## Li4PdHg2Cd [I4/mmm]
DFT-r2SCAN results
remark: metallic, and in good metals electrons carry most of the heat
Debye mean of the sound speeds: 1.47 km/s
highest sound speed in any direction: 3.27 km/s
lowest sound speed in any direction: 0.63 km/s
acoustic impedance of a polycrystal: 23.3 MRayl
least lattice thermal conductivity at 300 K by Cahill's model: 0.47 W/(m K)